Q: What does DD-r²SCAN give for a Mg–Ti defect pair (MgSi–TiSi) in 4H-silicon carbide (space group P6₃mc, no. 186) (on the quasi-cubic site of Si and the quasi-cubic site of Si, net spin 1 μB at charge -1 and 0 μB at charge -2) (remark: such values missed their lab check)?
A: The PL band width W(0 K) for electron capture by the -1 state is 0.44 eV and the PL band width W(0 K) for hole capture by the -2 state is 0.36 eV.

Q: What does HISS give for N replacing O (NO) in orthorhombic HfO₂ (hafnium oxide) (space group Pca2₁, no. 29) (on the O site with 4 Hf neighbours at a mean 2.18 Å, net spin 0 μB at charge +5 and 1 μB at charge +4, in a metastable form at charge +4) (remark: it has rearranged away from the named sites; one charge is never the lowest (negative U); an unsure charge correction; a lower structure may be missing; such values missed their lab check)?
A: The PL band width W(0 K) for electron capture by the +5 state is 0.43 eV and the PL band width W(0 K) for hole capture by the +4 state is 0.49 eV.